Calculated properties

Compound	Space group	Method	Result
Sc2WTe5	C2/m	r²SCAN+rVV10	formation energy from the elements -0.82 eV atom⁻¹
Mg$_{6}$HgO$_{8}$ (magnesium mercury oxide)	#225	r2SCAN meta-GGA	bulk modulus B$_{0}$ 135 GPa